Simulation summary

Within r²SCAN, He<sub>i</sub><sup>0</sup> in CaPdAs<sub>2</sub> (space group P2<sub>1</sub>/m, no. 11) (32-atom simulation cell) is found to have a largest shift of a host atom of 0.521 Å.